First-principles data

Task: estimate the r²SCAN shifted to the HSE06 gap+SOC result for PbCd(SeO₃)₂ in R3̄, No. 148.
Answer: ordinary refractive index at 589 nm 2.17 and refractive index along the c axis at 589 nm 2.04